Calculated properties

According to r2SCAN+rVV10, from the optical spectrum, In3SbTe2 (I4/mmm) has a plasma frequency of the conduction electrons of 5.83 eV.

At the r2SCAN, from the optical spectrum level, Th2Pd2In (P4/mbm, tetragonal) shows a plasma frequency of the conduction electrons of 3.57 eV.

According to r2SCAN, from the optical spectrum, pyrite-type SiP2 (Pa-3) has a plasma frequency of the conduction electrons of 2.80 eV.

At the PBEsol, from the optical spectrum level, PdGe2 (Pnnm, orthorhombic) (wavelength: 633, thickness: 10) shows a plasma frequency of the conduction electrons of 5.32 eV.

At the r2SCAN+rVV10, from the optical spectrum level, ThGeS (P4/nmm) shows a plasma frequency of the conduction electrons of 4.86 eV.

According to r2SCAN, from the optical spectrum, CaHgC4 (P6/mmm, hexagonal) has a plasma frequency of the conduction electrons of 3.71 eV.

At the r2SCAN, from the optical spectrum level, CrB-type NiB shows a plasma frequency of the conduction electrons of 5.11 eV.

At the PBE, from the optical spectrum level, Sr6PdPt (P312, trigonal) (wavelength: 633, thickness: 10) shows a plasma frequency of the conduction electrons of 1.76 eV.

According to r2SCAN, from the optical spectrum, Li2PdPt (P-6m2, hexagonal) (wavelength: 633, thickness: 10) has a plasma frequency of the conduction electrons of 6.62 eV.

At the PBE, from the optical spectrum level, ZrAu2Zn (Fm-3m) (wavelength: 633, thickness: 10) shows a plasma frequency of the conduction electrons of 5.26 eV.

At the r2SCAN, from the optical spectrum level, YNiZn (P-62m, hexagonal) shows a plasma frequency of the conduction electrons of 3.84 eV.

At the r2SCAN, from the optical spectrum level, Lu2Mg3Pd5 (R-3m, rhombohedral) shows a plasma frequency of the conduction electrons of 6.22 eV.

At the r2SCAN, from the optical spectrum level, CaNiZnSi (Cmcm) shows a plasma frequency of the conduction electrons of 5.40 eV.

At the r2SCAN, from the optical spectrum level, Ba3Ge5 (Cmcm) shows a plasma frequency of the conduction electrons of 2.19 eV.

According to r2SCAN, from the optical spectrum, PdAlO2 (R-3m, rhombohedral) has a plasma frequency of the conduction electrons of 4.05 eV.

At the r2SCAN, from the optical spectrum level, Ca4Ga3Si5 (P-6m2, hexagonal) shows a plasma frequency of the conduction electrons of 4.36 eV.

According to r2SCAN, from the optical spectrum, Pd7Te4 (P-43m, cubic) has a plasma frequency of the conduction electrons of 4.87 eV.

According to r2SCAN, from the optical spectrum, RaAu (Pm-3m, cubic) has a plasma frequency of the conduction electrons of 5.41 eV.

According to r2SCAN, from the optical spectrum, Li3In4Ge4 (P-43m, cubic) has a plasma frequency of the conduction electrons of 3.81 eV.

According to r2SCAN, from the optical spectrum, CaMgAg2 (Fm-3m) has a plasma frequency of the conduction electrons of 6.57 eV.

According to r2SCAN, from the optical spectrum, Y3Si2C2 (Cmmm, orthorhombic) has a plasma frequency of the conduction electrons of 3.05 eV.

At the r2SCAN+rVV10, from the optical spectrum level, NaScI3 (P6322, hexagonal) shows a plasma frequency of the conduction electrons of 1.84 eV.

According to r2SCAN, from the optical spectrum, FeCuAl3 (P3m1, trigonal) has a plasma frequency of the conduction electrons of 4.74 eV.

At the r2SCAN, from the optical spectrum level, PdAgAl4 (P4/mmm, tetragonal) shows a plasma frequency of the conduction electrons of 8.01 eV.

At the r2SCAN+rVV10, from the optical spectrum level, Ta2SbS4 (P-3m1, trigonal) shows a plasma frequency of the conduction electrons of 4.47 eV.

According to r2SCAN, from the optical spectrum, Rb10Cu7Hg5Te20 (P-4m2, tetragonal) (wavelength: 555, thickness: 200) has a plasma frequency of the conduction electrons of 3.92 eV.

At the PBEsol, from the optical spectrum level, TaVP (I4/mmm, tetragonal) (wavelength: 450, thickness: 10) shows a plasma frequency of the conduction electrons of 4.57 eV.

At the r2SCAN, from the optical spectrum level, K2Sr2Sb4I3 (I4/mmm, tetragonal) shows a plasma frequency of the conduction electrons of 4.86 eV.

According to r2SCAN+rVV10, from the optical spectrum, TaO2 (I41/amd, tetragonal) has a plasma frequency of the conduction electrons of 5.39 eV.

According to r2SCAN, from the optical spectrum, YHf3S6 (C2/m, monoclinic) has a plasma frequency of the conduction electrons of 4.23 eV.

According to r2SCAN, from the optical spectrum, α-ThSi2 has a plasma frequency of the conduction electrons of 5.85 eV.

According to r2SCAN+rVV10, from the optical spectrum, Hf4CuP (P4/mcc, tetragonal) has a plasma frequency of the conduction electrons of 3.29 eV.